DFT results

[r2SCAN] SmCo3Ga2 (P6/mmm, #191): highest phonon frequency = 286 cm-1, mean phonon frequency = 160 cm-1, Debye temperature of the mean phonon frequency = 307 K, widest phonon gap = 0 cm-1, zero point energy = 29.8 meV/atom, isochoric specific heat at 298 K = 0.303 J/(g K)
[r2SCAN+U] Mn5O8 (C2/m, #12): highest phonon frequency = 718 cm-1, highest longitudinal phonon frequency at gamma = 714 cm-1, mean phonon frequency = 400 cm-1, Debye temperature of the mean phonon frequency = 767 K, widest phonon gap = 0 cm-1, zero point energy = 74.3 meV/atom
[r2SCAN+U] Na4FePtO6 (C2, #5) (remark: may be too low, without LO-TO splitting): highest phonon frequency = 594 cm-1
[r2SCAN] NaBiCu2F8 (I422, #97): highest phonon frequency = 556 cm-1, highest longitudinal phonon frequency at gamma = 547 cm-1, mean phonon frequency = 243 cm-1, Debye temperature of the mean phonon frequency = 466 K, widest phonon gap = 28 cm-1, zero point energy = 45.1 meV/atom
[r2SCAN+U] Ag2MgMnO4 (P2/m, #10): highest phonon frequency = 676 cm-1, highest longitudinal phonon frequency at gamma = 665 cm-1, mean phonon frequency = 350 cm-1, Debye temperature of the mean phonon frequency = 672 K, widest phonon gap = 0 cm-1, zero point energy = 65.2 meV/atom
[r2SCAN] NbMnGe (P-62m): highest phonon frequency = 331 cm-1, mean phonon frequency = 194 cm-1, Debye temperature of the mean phonon frequency = 372 K, widest phonon gap = 0 cm-1, zero point energy = 36.1 meV/atom, isochoric specific heat at 298 K = 0.314 J/(g K)
[r2SCAN] Mg6HfO8 (Fm-3m): highest phonon frequency = 703 cm-1, mean phonon frequency = 371 cm-1, Debye temperature of the mean phonon frequency = 711 K, widest phonon gap = 62 cm-1, zero point energy = 68.9 meV/atom, isochoric specific heat at 298 K = 0.628 J/(g K)
[r2SCAN] MgCr2V2S8 (Imm2) (remark: may be too low, without LO-TO splitting): highest phonon frequency = 430 cm-1
[r2SCAN] wurtzstannite Cu2MnGeS4: highest phonon frequency = 394 cm-1, highest longitudinal phonon frequency at gamma = 391 cm-1, mean phonon frequency = 209 cm-1, Debye temperature of the mean phonon frequency = 401 K, widest phonon gap = 60 cm-1, zero point energy = 38.8 meV/atom
[r2SCAN] pyrochlore In2Ru2O7 (remark: has imaginary modes; may be too low, without LO-TO splitting): highest phonon frequency = 759 cm-1
[r2SCAN+rVV10] grumiplucite (Bi2HgS4) (C2/m, #12): highest phonon frequency = 353 cm-1, highest longitudinal phonon frequency at gamma = 353 cm-1, mean phonon frequency = 156 cm-1, Debye temperature of the mean phonon frequency = 299 K, widest phonon gap = 23 cm-1, zero point energy = 29.0 meV/atom
[r2SCAN+rVV10] PS2 (C2): highest phonon frequency = 511 cm-1, highest longitudinal phonon frequency at gamma = 500 cm-1, mean phonon frequency = 259 cm-1, Debye temperature of the mean phonon frequency = 498 K, widest phonon gap = 63 cm-1, zero point energy = 48.2 meV/atom
[r2SCAN] Cs3VO(CO3)(O2)2 (Cm, #8): highest phonon frequency = 1607 cm-1, highest longitudinal phonon frequency at gamma = 1607 cm-1, mean phonon frequency = 392 cm-1, Debye temperature of the mean phonon frequency = 751 K, widest phonon gap = 287 cm-1, zero point energy = 72.8 meV/atom
[r2SCAN+U] Ga2V2O7 (C2/c, #15): highest phonon frequency = 932 cm-1, highest longitudinal phonon frequency at gamma = 931 cm-1, mean phonon frequency = 387 cm-1, Debye temperature of the mean phonon frequency = 742 K, widest phonon gap = 0 cm-1, zero point energy = 71.9 meV/atom
[r2SCAN] Na4Li5(BO3)3 (C2/c, #15): highest phonon frequency = 1368 cm-1, highest longitudinal phonon frequency at gamma = 1368 cm-1, mean phonon frequency = 469 cm-1, Debye temperature of the mean phonon frequency = 899 K, widest phonon gap = 229 cm-1, zero point energy = 87.1 meV/atom
[r2SCAN+rVV10] CdS (P63mc): highest phonon frequency = 301 cm-1, mean phonon frequency = 175 cm-1, Debye temperature of the mean phonon frequency = 336 K, widest phonon gap = 86 cm-1, zero point energy = 32.6 meV/atom, isochoric specific heat at 298 K = 0.320 J/(g K) [experimental value: CdS (wurtzite, P63mc): Debye temperature 219 K (0 K)]
[r2SCAN+rVV10] CrTeS (P3m1, #156): highest phonon frequency = 348 cm-1, mean phonon frequency = 183 cm-1, Debye temperature of the mean phonon frequency = 351 K, widest phonon gap = 109 cm-1, zero point energy = 34.0 meV/atom, isochoric specific heat at 298 K = 0.326 J/(g K)
[r2SCAN+rVV10] Ba2Ti3S8 (C2/m, #12): highest phonon frequency = 407 cm-1, highest longitudinal phonon frequency at gamma = 407 cm-1
[r2SCAN] Cu2ZnSnSe3S (P1, #1) (remark: may be too low, without LO-TO splitting): highest phonon frequency = 316 cm-1
[r2SCAN+rVV10] HfTiS4 (C2/m, #12): highest phonon frequency = 368 cm-1, highest longitudinal phonon frequency at gamma = 363 cm-1, mean phonon frequency = 222 cm-1, Debye temperature of the mean phonon frequency = 426 K, widest phonon gap = 0 cm-1, zero point energy = 41.3 meV/atom
[r2SCAN] CaSiTeO6 (P312): highest phonon frequency = 827 cm-1, highest longitudinal phonon frequency at gamma = 827 cm-1, mean phonon frequency = 449 cm-1, Debye temperature of the mean phonon frequency = 861 K, widest phonon gap = 31 cm-1, zero point energy = 83.5 meV/atom
[r2SCAN] SrCaSn2O6 (Pmc2_1, #26): highest phonon frequency = 747 cm-1, mean phonon frequency = 324 cm-1, Debye temperature of the mean phonon frequency = 621 K, widest phonon gap = 34 cm-1, zero point energy = 60.2 meV/atom, isochoric specific heat at 298 K = 0.432 J/(g K)
[r2SCAN] η-MgZn2: highest phonon frequency = 269 cm-1, mean phonon frequency = 157 cm-1, Debye temperature of the mean phonon frequency = 300 K, widest phonon gap = 0 cm-1, zero point energy = 29.1 meV/atom, isochoric specific heat at 298 K = 0.458 J/(g K)
[r2SCAN] Mg2HgS3 (Fdd2, #43): highest phonon frequency = 402 cm-1, highest longitudinal phonon frequency at gamma = 402 cm-1, mean phonon frequency = 215 cm-1, Debye temperature of the mean phonon frequency = 412 K, widest phonon gap = 23 cm-1, zero point energy = 39.9 meV/atom